Calculated properties

According to DFT (PBE), double perovskite strontium aluminum tantalate (Fm-3m, cubic) has a density of 6.57 g/cm³ and a cohesive energy of 6.41 eV/atom.
At the r2SCAN+rVV10 level, monoclinic La3SbTe3 (C2, monoclinic) shows a density of 6.78 g/cm³ and a cohesive energy of 5.09 eV/atom.
According to DFT (PBEsol), rhombohedral Ce5Fe2B6 (R-3m, rhombohedral) has a PBEsol gap of the bands other than f, at the valence in the Hubbard-I limit of 0.0 eV.
At the r2SCAN meta-GGA level, Lu3GaO6 (Cmc21) (gap: HSE06, wavelength: 589, thickness: 500) shows a theoretical Kane energy of the transition across the least direct gap of 0.52 eV.
At the DFT (PBE) level, monoclinic K3AlH6 (tripotassium hexahydridoaluminate) (P21/c, monoclinic) shows a density of 1.60 g/cm³, an energy above competing phases of -12 meV/atom and a cohesive energy of 2.18 eV/atom.
At the r2SCAN meta-GGA level, monoclinic Na2CrSe2 (C2/m, monoclinic) shows a net moment of 0.00 μB per atom.
According to r2SCAN meta-GGA, hexagonal Pa2Co3Si (P63/mmc, hexagonal) has an energy of formation of -0.49 eV per atom.
According to r2SCAN meta-GGA, hexagonal Na2PtBi (P63/mmc, hexagonal) has a density of 7.41 g/cm³, a cohesive energy of 2.87 eV/atom and a states at Fermi level of 0.58 per eV per atom.
At the r2SCAN meta-GGA level, cubic TiO2 (titania) (Fd-3m, cubic) shows a density of 3.63 g/cm³, an energy above competing phases of 198 meV/atom and a cohesive energy of 6.58 eV/atom. Experimentally, TiO2 (rutile, P42/mnm) has a density of 4.17 g/cm³ and a cohesive energy of 6.6 eV per atom.
According to r2SCAN+rVV10, tetragonal CsNaWS4 (I-4, tetragonal) has an energy of formation of -1.04 eV per atom.
At the r2SCAN+rVV10 level, tetragonal CsCdCl3 (caesium cadmium chloride) (P4/mmm, tetragonal) shows a density of 4.10 g/cm³, an energy above competing phases of 79 meV/atom and a cohesive energy of 2.99 eV/atom. Experiment gives CsCdCl3 (P63/mmc) a density of 3.96 g/cm³ (single crystal, measured density).
At the r2SCAN+rVV10 level, Rb4RaU3O12 (Fmm2) (no spin) shows a shear modulus of 23.3 GPa and a Young's modulus of 62.8 GPa.
According to r2SCAN meta-GGA, cubic HfOs2 (Fd-3m, cubic) has an energy of formation of -0.35 eV per atom.
At the HSE06 hybrid DFT level, monoclinic KAl(SO4)2 (potassium aluminium sulfate) (C2/m, monoclinic) shows an energy of formation of -1.98 eV per atom.
According to HSE06 hybrid DFT, cubic Cs2NaPrI6 (Fm-3m, cubic) (remark: 4f levels left out) has a theoretical least direct gap of 4.03 eV.
At the r2SCAN+rVV10 level, monoclinic Cs2KNiO4 (P21/m, monoclinic) shows a density of 4.31 g/cm³, an energy above competing phases of 79 meV/atom and a cohesive energy of 3.57 eV/atom.